Simulation summary

CaMg₂Bi₂ (P-3m1, trigonal) (-1.5% uniaxial strain along [0001]) was studied in r²SCAN, where its lowest Γ-point phonon frequency excluding acoustic modes (imaginary reported as negative) equals 59.50 cm-1.